{"formula": "low-density a-InGaZnO4 model with ρ = 5.24 g·cm⁻³", "case": "Ga atom (neighbours O at 1.81, 1.82 and 1.82 Å; H at 1.72 Å; nearest metal Ga at 3.22 Å; 1.72 Å from the defect) at an O vacancy holding two H (charge +2; as one H on metal and a hydroxyl; the missing O was bonded to 2 Ga and 2 Zn; nearest metals Ga at 1.8 Å, Ga at 1.9 Å, Zn at 2.6 Å, Zn at 3.4 Å and Zn at 3.6 Å)", "xc": "HSE06 ΔSCF on r2SCAN geometries", "remark": "not checked against measurements; a learned potential made the glass; includes a lasting rearrangement of the glass; without the cell's charged background, about 0.2 eV higher per unit of positive charge", "Ga 2p BE shift vs. mean Ga BE of the defect-free film [eV]": 0.27}
{"formula": "silicon-rich hydrogenated amorphous silicon nitride (SiN:H) with 13% H (modelled as Si52N56H16)", "case": "reaction Si-H + H2O → Si-OH + H2 of one molecule with one Si-H bond, at one 1.48 Å bond picked as typical, with the attacked Si bonded to 1 H and 3 N, and the leaving H to 1 Si", "xc": "rev-vdW-DF2 on r2SCAN+rVV10 geometries", "remark": "barely checked against measurements; the glass is a bond-switching model; probably about 0.2 eV too low, to judge by coupled cluster on molecules", "relative TS energy ΔE_TS (w.r.t. the gas-phase reactant and guest-free glass) [eV]": 1.24, "barrier height from the molecule's lowest-energy configuration adjacent to the bond [eV]": 1.75}
{"formula": "CuZrSi2", "sg": "P4/nmm, #129", "case": "r2SCAN structure", "xc": "DFT (PBEsol)", "ρλ along the a axis at constant λ [×10⁻¹⁶ Ω m²]": 13.5, "resistivity–mean free path product for transport along c, constant-λ approximation [×10⁻¹⁶ Ω m²]": 22.8, "ρλ (constant λ, from direction-averaged σ) [×10⁻¹⁶ Ω m²]": 15.6}
{"formula": "BN", "sg": "F-43m, #216", "case": "tungsten dopant on a boron site (W_{B}), neutral, 1 unpaired electron, 1e20 defects/cm³", "xc": "PBEsol (partly with r2SCAN force constants) + T-matrix and Boltzmann transport", "remark": "the same calculation in r2SCAN missed its lab check; leaves out scattering by the defect's spin or reorientation; from a small supercell, whose images affect the defect strongly; the force constants are rough; sensitive to a small gap between the defect's levels", "mean phonon relaxation rate due to defect scattering at 3 THz [ns⁻¹]": 100, "mean phonon relaxation rate due to defect scattering at 4 THz [ns⁻¹]": 420, "mean phonon relaxation rate due to defect scattering at 6 THz [ns⁻¹]": 39, "mean phonon relaxation rate due to defect scattering at 8 THz [ns⁻¹]": 46, "mean phonon relaxation rate due to defect scattering at 12 THz [ns⁻¹]": 110, "mean phonon relaxation rate due to defect scattering at 16 THz [ns⁻¹]": 150}